DFT results

We ran r²SCAN+rVV10 on the etch step (*Ge)GeCl3 → *GeCl + GeCl2(g) (GeCl2 leaving; once the site has reacted with 2 HCl) on H-terminated Ge(111) (one H per surface Ge atom) (simulation box with 1.25 nm² in-plane area) (remark: so low a frequency is only rough) and found that its TS imag. freq. (lower limit) is 59 1/cm.
When the etch step (*O)Si(CH3)3 + HF(g) + NH3(g) → *OH + NH3(g) + SiF(CH3)3(g) (HF breaking the last Si-O back bond, with NH3 as the proton's relay) on methyl-capped low-cristobalite SiO2(101) with 2.4 trimethylsiloxyl groups and 2.4 OH per nm² (periodic surface cell, 1.63 nm² in area) is calculated with r²SCAN+rVV10, the zero-point correction to the activation barrier from the adsorbed state is 0.07 eV, the change in zero-point energy from the separated reactants to the transition state is 0.25 eV and the reaction ZPE change, ΔZPE_rxn (separated products minus separated reactants) is 0.09 eV.
We ran DFT-PBEsol on the band of the Si-C stretch of CH3 bonded to Si (mixed with the symmetric Si-N stretch of NH bonded to two Si; one mode per cell) at the reacting site after the step N-H* + SiMe3Cl → N-SiMe3* + HCl on β-Si3N4(0001) with surface densities of 6.0 nm⁻² for NH2 and 6.0 nm⁻² for NH (computational cell 1.5 nm² in area) (remark: not checked against measurements; the product may have lower forms; less sure, as it couples to atoms that were held; rough, from few k-points) and found that its sum of the two in-plane components of the infrared intensity per cell is 74 km/mol.
We ran LAK on r²SCAN geometries on an H on metal at an O vacancy holding one H (charge -1; with two electrons trapped on metals) in amorphous In-Ga-Zn oxide (In:Ga:Zn = 1:2:1) (remark: such values missed their lab check, which had only other elements; a learned potential made the glass; some sites may ionize in a larger cell; some sites aren't minima in HSE06; some sites include a lasting rearrangement of the glass; most sites are probably less stable than at charge +1) and found that its mean magnitude of the nuclear quadrupole coupling constant C_Q of ²H over the 5 sites bonded to 1 Ga and 1 Zn is 0.079 MHz and its mean magnitude of the nuclear quadrupole coupling constant C_Q of ²H over the 6 sites bonded to 1 In and 1 Zn is 0.062 MHz.
When the splitting of surface-bound CH3CH(CH3)NCHCH3 into surface-bound CH3CH(CH3)NCCH3 and one hydrogen adatom on the nickel/silicon-terminated (010) face of NiSi (b the shortest axis, c the longest) is calculated with rev-vdW-DF2, the dTS(C-H), breaking bond is 1.82 Å, the magnitude of the TS imaginary frequency with the slab atoms held fixed is 229 1/cm, the net Bader charge of the adsorbate at the transition state is -1.18 e and the ΔZPE‡ (forward) is -0.17 eV.
When the complex formed by a Si-for-Al substitution and a Ge-for-Al substitution in AlN (charge -1, spin 1/2, about Cs symmetry, nucleus: N with 1 Si at 1.68 Å and 2 Al at 1.84 Å, 2.62 Å from the atom with the most spin) is calculated with hybrid DFT (HSE06) (remark: this charge is never the stable one), the a_iso(¹⁴N) is 32.5 MHz, the dipolar hyperfine coupling T of ¹⁴N (A∥ = A_iso + 2T) is 3.42 MHz, the ¹⁴N NQCC is 0.98 MHz, the electric field gradient asymmetry parameter is 0.69, the site spin magnetisation (Voronoi-cell integration) is 0.081 electrons and the spin-up minus spin-down s occupation in the atom's PAW sphere is 0.011 electrons.
When the aqueous reaction SiF3-NHSiH3 + OH⁻ (Si–N scission, SiN_x cluster model) (associative attack at 1 molar etchant, with 4 more water molecules included explicitly) is calculated with B3LYP-D4/C-PCM (remark: this method missed its lab check; ωB97M-V's Si-N barriers are far below those from measured etch rates), the Gibbs free energy at 25 °C of the upper point relative to the lower point (points taken from the ωB97M-V barrier) is 55.0 kJ mol⁻¹.
When Rh(NH2)2F4 + NH3 → Rh(NH2)3F3 + HF (gas-phase protonolysis) is calculated with ωB97X-D3(BJ), the distance between the Rh and F atoms of the reacting bond in the first reactant is 1.88 Å, the Mayer bond order of the reacting Rh-F bond in the first reactant is 0.78, the Rh partial charge in the first reactant (Hirshfeld scheme) is 0.73 e, the length of the reacting H–N bond in the second reactant is 1.01 Å and the second-reactant Mayer bond order for the H–N bond that undergoes reaction is 1.00.